With r2SCAN + SOC, we obtain for K2YGaCl6 (R3, No. 146) a VB spin splitting of 0.00 meV, a spin splitting ΔCB of 8 meV and a spin-splitting parameter α of the conduction band of 0.11 eV Å.
With r2SCAN + SOC, we obtain for PaNpO6 (I4/mmm, No. 139) a VB spin splitting of 0.00 meV, an α (VB spin splitting) of 0.00 eV Å, a spin splitting ΔCB of 0.00 meV and a spin-splitting parameter α of the conduction band of 0.00 eV Å.
Calculations on K3SeF7 (P4/mbm, No. 127) with r2SCAN + SOC yield a VB spin splitting of 0.00 meV, an α (VB spin splitting) of 0.00 eV Å, a spin splitting ΔCB of 0.00 meV and a spin-splitting parameter α of the conduction band of 0.00 eV Å.
With r2SCAN + SOC, we obtain for Na3Li2IO6 (C2/m, No. 12) a VB spin splitting of 0.00 meV, an α (VB spin splitting) of 0.00 eV Å, a spin splitting ΔCB of 0.00 meV and a spin-splitting parameter α of the conduction band of 0.00 eV Å.
With r2SCAN + SOC, we obtain for MgZrN2 (Pnma, No. 62) a VB spin splitting of 0.00 meV, an α (VB spin splitting) of 0.00 eV Å, a spin splitting ΔCB of 0.00 meV and a spin-splitting parameter α of the conduction band of 0.00 eV Å.
Calculations on BaGeWO6 (P-31c, No. 163) with r2SCAN + SOC yield a VB spin splitting of 0.00 meV, an α (VB spin splitting) of 0.00 eV Å, a spin splitting ΔCB of 0.00 meV and a spin-splitting parameter α of the conduction band of 0.00 eV Å.
With r2SCAN + SOC, we obtain for InBF4 (Pmn21, No. 31) a VB spin splitting of 0.00 meV and a spin splitting ΔCB of 27 meV.
Calculations on La5InTe8 (I-4) with r2SCAN + SOC yield a VB spin splitting of 0.00 meV, an α (VB spin splitting) of 0.17 eV Å and a spin splitting ΔCB of 0.00 meV.
Calculations on ZrO(SO4) (C2/c, No. 15) with r2SCAN + SOC yield a VB spin splitting of 0.00 meV, an α (VB spin splitting) of 0.00 eV Å, a spin splitting ΔCB of 0.00 meV and a spin-splitting parameter α of the conduction band of 0.00 eV Å.
With r2SCAN + SOC, we obtain for Na3Ca3AlSb4 (P63mc, No. 186) a VB spin splitting of 0.00 meV, an α (VB spin splitting) of 0.06 eV Å, a spin splitting ΔCB of 0.00 meV and a spin-splitting parameter α of the conduction band of 0.07 eV Å.
Calculations on Rb2AgNbO4 (I-4, No. 82) with r2SCAN + SOC yield a VB spin splitting of 3 meV and a spin splitting ΔCB of 0.00 meV.
Calculations on Hg2InAlCl4 (Cm, No. 8) with r2SCAN + SOC yield a VB spin splitting of 4 meV, an α (VB spin splitting) of 0.42 eV Å and a spin splitting ΔCB of 160 meV.
Calculations on BeTe (P-3m1, No. 164) with r2SCAN + SOC yield a VB spin splitting of 0.00 meV, an α (VB spin splitting) of 0.00 eV Å, a spin splitting ΔCB of 0.00 meV and a spin-splitting parameter α of the conduction band of 0.00 eV Å.
With r2SCAN + SOC, we obtain for C12H20N2O (P21) a VB spin splitting of 0.00 meV and a spin splitting ΔCB of 0.00 meV.
With r2SCAN + SOC, we obtain for PdF2 (P21/c) a VB spin splitting of 0.00 meV, an α (VB spin splitting) of 0.00 eV Å, a spin splitting ΔCB of 0.00 meV and a spin-splitting parameter α of the conduction band of 0.00 eV Å.
Calculations on C14H15BrN2O4 (P21, No. 4) with r2SCAN + SOC yield a VB spin splitting of 0.00 meV and a spin splitting ΔCB of 1 meV.
Calculations on Bi6O8S (R-3, No. 148) with r2SCAN + SOC yield a VB spin splitting of 0.00 meV, an α (VB spin splitting) of 0.00 eV Å, a spin splitting ΔCB of 0.00 meV and a spin-splitting parameter α of the conduction band of 0.00 eV Å.
Calculations on Rb2SrCdF6 (Fm-3m, No. 225) with r2SCAN + SOC yield a VB spin splitting of 0.00 meV, an α (VB spin splitting) of 0.00 eV Å, a spin splitting ΔCB of 0.00 meV and a spin-splitting parameter α of the conduction band of 0.00 eV Å.
Calculations on Fr4PdSi2O7 (P-1, No. 2) with r2SCAN + SOC yield a VB spin splitting of 0.00 meV, an α (VB spin splitting) of 0.00 eV Å, a spin splitting ΔCB of 0.00 meV and a spin-splitting parameter α of the conduction band of 0.00 eV Å.
Calculations on TlIF6 (R-3m, No. 166) with r2SCAN + SOC yield a VB spin splitting of 0.00 meV, an α (VB spin splitting) of 0.00 eV Å, a spin splitting ΔCB of 0.00 meV and a spin-splitting parameter α of the conduction band of 0.00 eV Å.
Calculations on C9H9BN6O3 (P63/m) with r2SCAN + SOC yield a VB spin splitting of 0.00 meV, an α (VB spin splitting) of 0.00 eV Å, a spin splitting ΔCB of 0.00 meV and a spin-splitting parameter α of the conduction band of 0.00 eV Å.
Calculations on NaTl(BF4)2 (P-3, No. 147) with r2SCAN + SOC yield a VB spin splitting of 0.00 meV, an α (VB spin splitting) of 0.00 eV Å, a spin splitting ΔCB of 0.00 meV and a spin-splitting parameter α of the conduction band of 0.00 eV Å.
With r2SCAN + SOC, we obtain for Ga2SnO4 (Ama2, No. 40) a VB spin splitting of 0.00 meV, a spin splitting ΔCB of 0.00 meV and a spin-splitting parameter α of the conduction band of 0.05 eV Å.
Calculations on TlICl2 (P63/mmc) with r2SCAN + SOC yield a VB spin splitting of 0.00 meV, an α (VB spin splitting) of 0.00 eV Å, a spin splitting ΔCB of 0.00 meV and a spin-splitting parameter α of the conduction band of 0.00 eV Å.
With r2SCAN + SOC, we obtain for Y2MgPdO6 (R-3, No. 148) a VB spin splitting of 0.00 meV, an α (VB spin splitting) of 0.00 eV Å, a spin splitting ΔCB of 0.00 meV and a spin-splitting parameter α of the conduction band of 0.00 eV Å.
Calculations on NH4Zr2(PO4)3 (R3c, No. 161) with r2SCAN + SOC yield a VB spin splitting of 0.00 meV and a spin splitting ΔCB of 0.00 meV.
Calculations on BaCeCrN4 (P21/m, No. 11) with r2SCAN + SOC yield a VB spin splitting of 0.00 meV, an α (VB spin splitting) of 0.00 eV Å, a spin splitting ΔCB of 0.00 meV and a spin-splitting parameter α of the conduction band of 0.00 eV Å.
With r2SCAN + SOC, we obtain for Rb2Tl3GaBr6 (C2/m, No. 12) a VB spin splitting of 0.00 meV, an α (VB spin splitting) of 0.00 eV Å, a spin splitting ΔCB of 0.00 meV and a spin-splitting parameter α of the conduction band of 0.00 eV Å.
Calculations on BaHg2(BO3)2 (P-1, No. 2) with r2SCAN + SOC yield a VB spin splitting of 0.00 meV, an α (VB spin splitting) of 0.00 eV Å, a spin splitting ΔCB of 0.00 meV and a spin-splitting parameter α of the conduction band of 0.00 eV Å.
Calculations on Rb4CuAuP2 (C2/m) with r2SCAN + SOC yield a VB spin splitting of 0.00 meV, an α (VB spin splitting) of 0.00 eV Å, a spin splitting ΔCB of 0.00 meV and a spin-splitting parameter α of the conduction band of 0.00 eV Å.
With r2SCAN + SOC, we obtain for BiGa2Se4 (P4/nnc, No. 126) a VB spin splitting of 0.00 meV, an α (VB spin splitting) of 0.00 eV Å, a spin splitting ΔCB of 0.00 meV and a spin-splitting parameter α of the conduction band of 0.00 eV Å.
With r2SCAN + SOC, we obtain for MgHgS2 (R-3m, No. 166) a VB spin splitting of 0.00 meV, an α (VB spin splitting) of 0.00 eV Å, a spin splitting ΔCB of 0.00 meV and a spin-splitting parameter α of the conduction band of 0.00 eV Å.